First-principles data

Zr4V3WFe4 in Amm2 by r2SCAN => DOS at E_F with SOC 0.73 per eV per atom, cohesive energy with SOC 5.29 eV/atom
Li4SrAs2 in R-3m by r²SCAN + SOC => valence-band spin-orbit splitting Δ_SO 0.26 eV, valence-band spin-splitting energy 0.00 meV, VB spin-splitting coefficient α 0.00 eV Å, spin-orbit-induced spin splitting in the conduction band 0.00 meV, spin-splitting parameter α of the conduction band 0.00 eV Å
Y3Al4Sn2 in C2/m by r2SCAN => Y 4d orbital occupancy per atom 2.2, occupied Y 4d band centre relative to E_F -2.02 eV, Al 3p orbital occupancy per atom 2.3, occupied Al 3p band centre relative to E_F -3.06 eV, Sn 5s orbital occupancy per atom 1.2, occupied Sn 5s band centre relative to E_F -8.60 eV
K3CoO3 in P63/m by r²SCAN+U => NN Co–O separation 1.77 Å, NN K–O separation 2.68 Å
LiHgPdF6 in P42nm by r2SCAN => Pd local moment 0.62 Bohr magnetons
ThIBr in P3m1 by r²SCAN+rVV10 => Bader partial charge averaged over Th sites 1.34 e, Bader partial charge averaged over I sites -0.63 e, Bader partial charge averaged over Br sites -0.71 e
Fe3Co2 in I4/mmm by r2SCAN => Bader partial charge averaged over Fe sites 0.17 e, Bader partial charge averaged over Co sites -0.26 e
C15H12CoN6O3 in P-1 by r²SCAN+rVV10 => energy separation between the spin-up and spin-down valence band maxima 0.05 eV, opposite-spin CBM relative to the overall CBM 1.61 eV